Formula; Space group; System; Functional; Remark; Result
rhombohedral K₂LiMoO₃F₃; R3, no. 146; -; r2SCAN; -; formation energy -2.68 eV per atom
tetragonal PbHgSe₂; I4̄2d, no. 122; -; evGW0@r2SCAN; -; computed band gap 1.64 eV
Hf2Cu2GeSiSb2; P-4m2; -; r2SCAN+SOC; -; mean atomic volume 18.3 A^3/atom
rhombohedral Mg₂FeCu₃; R3̄m, no. 166; -; EAM (force field); not the ground state; "C44 36.94 GPa; Hill-averaged Poisson ratio 0.336; longitudinal sound speed in the polycrystalline material 5.548 km/s; shear sound speed (polycrystalline) 2.761 km/s; Debye temperature from elastic constants 371.9 K"
orthorhombic Ga₄AlP₂As₃; Imm2, no. 44; -; PBEsol; -; computed E_g^dir 1.086 eV
monoclinic LaAlSe₂; Cm, no. 8; -; SCAN+rVV10; -; median of the optical transition energies 3.281 eV
triclinic C₄H₈N₂O₂Se; P1̄, no. 2; ε_biax = -0.5% in the (010) plane; r2SCAN+D3(BJ); -; "elastic strain energy -0.001 meV atom⁻¹; average in-plane normal stress (+ tensile, − compressive) -0.120 GPa"
FeCuSbAsS6; R3; -; PBEsol+DMFT; -; "largest long-lived d-shell local moment in the paramagnetic state 0.391 Bohr magnetons; maximum instantaneous local moment of a d shell 1.634 Bohr magnetons; mass enhancement m*/m 1.206"
cubic GeH₄; I4̄3m, no. 217; under 1 GPa; rVV10; -; mean atomic volume 11.9 A^3/atom
cubic Ca₂ScBiO₆; Fm3̄m, no. 225; -; MACE-MPA-0 (machine-learned potential); -; mean atomic volume 14.2 A^3/atom
Cs2Eu2PAs; P4mm; -; MACE-MPA-0 (machine-learned potential); without LO-TO splitting; highest optical phonon frequency at Γ 190 cm⁻¹
rhombohedral Fe₆Co; R3̄m, no. 166; -; rVV10; -; "orbital moment m_orb of the most strongly magnetic element 0.049 Bohr magnetons; Hill-averaged Poisson ratio 0.293; longitudinal sound speed in the polycrystalline material 6.135 km/s; shear sound speed (polycrystalline) 3.322 km/s; Debye temperature from elastic constants 487.6 K"